First-principles data

Within ωB97M-V/SMD//B3LYP-D4, Si-O bond breaking by H3PO4(aq) in SiO2 modeled as a SiF3-OSi(OH)3 cluster (1 extra explicit H2O, 1 M etchant, associative mechanism) (remark: this method missed its lab check) is found to have a relative Gibbs energy of the post-reaction complex (25 °C, separated reactants as zero) of 26.2 kJ mol⁻¹.
The Ir_Ga defect in GaAs (charge +1, spin 1/2, about C3v symmetry, nucleus: Ga with 4 As at 2.45 to 2.46 Å, 7.02 Å from the atom with the most spin, mean of 3 alike) was studied in r2SCAN on HSE06 geometries (remark: sensitive to the k-mesh; rough, as it's sensitive to the k-mesh; the isotropic part lacks core polarization; in a test radical the isotropic part was over 25% off the all-electron value), where its A_iso(⁶⁹Ga) equals 21.9 MHz and its anisotropic part (A∥ − a_iso)/2 of the ⁶⁹Ga hyperfine interaction equals 1.04 MHz.
the reaction CH3N(CH3)CH2CH2N(CH2)CH2* → CH3N(CH3)CH2CH2NCH2* + CH2* on Co/Si-terminated CoSi2(110) was studied in rev-vdW-DF2 (remark: not checked against measurements), where its reaction energy with each species adsorbed separately equals -0.98 eV.
Ga-for-W substitution in amorphous Ta40W35Si25 (sample mean, one value per site) was studied in RPBE on r2SCAN geometries (remark: not checked against measurements; a learned potential made the glass; only 2 sites gave a value), where its substitutional energy with respect to bulk gallium and bulk tungsten equals 0.17 eV.
An ordered monolayer of the thiol C2H6S (R-SH → RS* + H*, R = ethyl, H* on a surface anion) on bare rutile TiO2(110) (molecules packed at 3.49 per nm², 2 to a cell) was studied in r2SCAN+rVV10 on rev-vdW-DF2 geometries (remark: not checked against measurements; sensitive to the slab's thickness; protons moved, so the layer isn't quite the equation's product), where its energy change per molecule on reaction of the gas with the uncoated surface (negative if energy is released) equals -1.14 eV.
A Cl atom (bonded to 3 W of the surface) of the adsorbed product of the step BCl3 → BCl2* + Cl* on bare (110)-oriented tungsten surface (adsorbed at a surface density of 0.88 × 10¹⁴ per cm²) was studied in PBEsol ΔSCF on r2SCAN+rVV10 geometries (remark: not checked against measurements; the product may have lower forms), where its BE(Cl 2p3/2) + Φ(adsorbate-free surface) − BE(Cl 2p3/2, Cl bonded to B in BCl3 gas) equals -2.24 eV.
Within HSE06, a single O vacancy in the near-interface region of an amorphous Al2O3/(-201)-oriented β-Ga2O3 structure (β-Ga2O3 side of interface 1, 1.1 Å deep, site bound to 3 Ga atoms) (remark: one site in one model; shallow levels aren't counted) is found to have a ground-state charge q at the p-type limit (EF = VBM) of β-Ga2O3 of 2 e and a stable charge state q for EF at conduction-band minimum of β-Ga2O3 of 0.00 e.
O2 adsorbate on Rh(211) predosed with 1.7 hfac per square nanometre (1.78 nm² cell, hfac: hexafluoroacetylacetonate) was studied in r2SCAN+rVV10//rev-vdW-DF2 (remark: the same calculation in rev-vdW-DF2 missed its lab check on clean surfaces; an adsorbed state may be short-lived; it may split as it lands; the layer has a lower arrangement that the search missed; the search may have missed a lower arrangement of the layer; the slab's lower magnetic state isn't used; the clean surface's cell may differ in width), where its ΔΔE_ads vs. clean surface (positive = weaker binding) equals 0.20 eV.
Within r2SCAN, O_i–Zr_La in hexagonal La2O3 (q = +1, O site (6 × La, 2.73 Å)) is found to have a net atomic charge from Bader analysis for one O atom 3.8 Å from the center of the defect of -1.36 e, a net atomic charge from Bader analysis for one O atom 4.5 Å from the center of the defect of -1.37 e and a net atomic charge from Bader analysis for one La atom 4.5 Å from the center of the defect of 2.09 e.
Within r2SCAN+rVV10, a gain peak (mostly the bend of CH bonded to two C and Ru) in the infrared difference spectrum (after less before, reacting groups only, field normal to the surface, 20 cm-1 line width) of the step Si-H* + Ru(EtCp)(dmpd) → Si-Ru(EtCp)* + Hdmpd (dmpd = 2,4-dimethylpentadienyl) on Si(100)-(2×1), with one H on each dimer atom (1.2 nm² cell) (remark: not checked against measurements; the product may have lower forms) is found to have an increase in IIR per cell, reported as one line of the same peak amplitude of 5.3 km/mol.
Within detailed balance with unit sticking on optB88-vdW//rev-vdW-DF2, Al(acac)(CH3)2 adsorbed on Al/Cu-terminated η2-CuAl(001) (axes b < c < a) (acac: acetylacetonate) (remark: the same calculation in rev-vdW-DF2 missed its lab check on binding energies) is found to have a base-10 logarithm of the desorption rate constant in s⁻¹ at 200 °C of -5.1, a base-10 logarithm of the desorption rate constant in s⁻¹ at 300 °C of -0.7 and a base-10 logarithm of the desorption rate constant in s⁻¹ at 400 °C of 2.4.
Within PBEsol, the band of the rock of CH3 bonded to Si (the higher in wavenumber of 2 such; 2 modes per cell) at the reacting site after the step O-H* + SiMe3(OEt) → O-SiMe2(OEt)* + CH4 on amorphous SiO2 with 4.1 OH/nm² (computational cell 1.5 nm² in area) (remark: not checked against measurements; one small patch, and a learned potential made the glass; the product may have lower forms; rough, from few k-points) is found to have an IR intensity per cell summed over both in-plane directions of 190 km/mol.